Task: estimate the HSE06 ΔSCF on r2SCAN+rVV10 geometries result for a surface Mg atom (bonded to 5 O, and to N of the adsorbate; 1.1 Å below the adsorbate-free surface's top heavy atom; one of 3 alike) beside the adsorbed product of the step OH* + aniline → NHPh* + H2O on hydroxylated MgO(111), with 13.1 bridging OH per nm² (coverage 1.09 per nm²) (remark: the product may have lower forms).
Answer: core-level Mg 2p3/2 binding-energy shift (relative to the substrate's own line) 0.12 eV